Computed values

When LuAuTe2 (space group C2/m) is calculated with r²SCAN+rVV10, the V/N is 34 Å³ per atom.
We ran r²SCAN+U on Pb2MnSiO6 (space group C2/c) and found that its calculated minimum direct band gap is 2.28 eV.